First-principles data

PBE+D3(BJ) predicts that LiSbO2 (space group R-3m) has an average electron effective mass of 0.36 m_e.

GGA-PBEsol predicts that ordered Ge0.25Sn0.75O2 (space group P312, No. 149) has an average electron effective mass of 0.45 m_e.

r²SCAN predicts that Y2SnSiO7 (space group Cm, No. 8) (fixed Y2GeSiO7 cell) has an average electron effective mass of 0.52 m_e.

r2SCAN+D3(BJ) predicts that Li4SiO4 (space group Cmcm, No. 63) has an average electron effective mass of 0.61 m_e.

GGA-PBE predicts that ordered Ba0.5Ca0.5TiO3 (space group P4/mmm, No. 123) (+2% strain along [001], no Poisson relaxation) has an average electron effective mass of 0.60 m_e.

GGA-PBEsol gives InGaAlN3 (space group Cmc21, No. 36) (biaxially strained by +1.5% in the (010) plane) an average electron effective mass of 0.16 m_e.

PBE+D3(BJ) gives ordered GaTe0.5Se0.25S0.25 (space group Cm, No. 8) an average electron effective mass of 0.31 m_e.

DFT-LDA gives ordered AlP0.5As0.5 (space group P3m1, No. 156) (+3% [0001] uniaxial strain) an average electron effective mass of 0.32 m_e.

r²SCAN gives GeC7 (space group P-43m, No. 215) an average electron effective mass of 0.41 m_e.

GGA-PBEsol gives CdZn2S2Se (space group Imm2) an average electron effective mass of 0.12 m_e.

SCAN gives KBiSn2O6 (space group P4/mmm, No. 123) an average electron effective mass of 0.38 m_e.

r²SCAN predicts that Ti2N2O (space group I4/mmm, No. 139) (remark: doubtful) has an average electron effective mass of 0.32 m_e.